[RPBE] PdAu9Ta12N10 in Pmm2, #25, (010) facet, slab: large: RPBE-calculated hydrogen adsorption energy ΔE_H* = -0.27 eV, OH adsorption energy (RPBE) = 1.00 eV, RPBE adsorption energy difference ΔE_H − ΔE_OH = -1.27 eV
[RPBE] NiIrSi4 in P4/mmm, #123, (101) facet, slab: large: RPBE-calculated hydrogen adsorption energy ΔE_H* = 0.04 eV
[RPBE] ScHfTi2N4 in C2/m, #12: RPBE-calculated hydrogen adsorption energy ΔE_H* = -0.16 eV
[RPBE] Mg8TiHg7 in Pmm2, #25, (114) facet: RPBE-calculated hydrogen adsorption energy ΔE_H* = -0.12 eV
[RPBE] WNi5Cu3 in Pmmn, (001) surface: RPBE-calculated hydrogen adsorption energy ΔE_H* = -0.12 eV, OH adsorption energy (RPBE) = -0.05 eV, RPBE adsorption energy difference ΔE_H − ΔE_OH = -0.07 eV
[RPBE] Au2GeP3 in P2/c, #13, (100) facet, slab: large: RPBE-calculated hydrogen adsorption energy ΔE_H* = -0.25 eV, RPBE-calculated chlorine adsorption energy ΔE_Cl* = -0.15 eV, ΔE_H* − ΔE_Cl* (RPBE) = -0.10 eV
[RPBE] Lu5Se6S2 in P4332, #212, (100) facet (remark: relaxed again to a volume 9% larger than its try's): RPBE-calculated hydrogen adsorption energy ΔE_H* = 0.15 eV, OH adsorption energy (RPBE) = -0.04 eV, RPBE adsorption energy difference ΔE_H − ΔE_OH = 0.19 eV
[RPBE] Nb2MoAu2 in I4/mmm, #139, (001) facet, slab: large: RPBE-calculated hydrogen adsorption energy ΔE_H* = 0.02 eV, RPBE-calculated chlorine adsorption energy ΔE_Cl* = -0.56 eV, ΔE_H* − ΔE_Cl* (RPBE) = 0.58 eV